{"compound": "GaSb", "space_group": "F-43m", "system": "Si migration by the interstitial mechanism, zinc-blende, charge 0", "method": "DFT (r2SCAN)", "migration barrier (in all three dimensions) [eV]": 0.40}